1. VPdAu6 (P4/mmm): r²SCAN V quadrupolar asymmetry parameter ηQ 0.29